DFT results

MgY2Li [P4mm]
functional: PET-OMat-S (machine-learned potential)
volume per atom: 26.8 Å³ per atom

ordered Sc0.5Ga0.5N [R3m]
functional: PET-OMat-S (machine-learned potential)
volume per atom: 13.2 Å³ per atom